HSEsol predicts that monoclinic AsB2Sb (Cm) (44% unlike-species pairs, Cm ordering) has a calculated band gap of 1.22 eV.
LAK gives monoclinic Cd3PbS4 (Pm) ((001) in-plane biaxial strain of +0.75%) a hole effective mass (harmonic mean over directions) of 0.915 m_e, an E_strain of 0.606 meV per atom and a mean in-plane stress (negative in compression) of 0.470 GPa.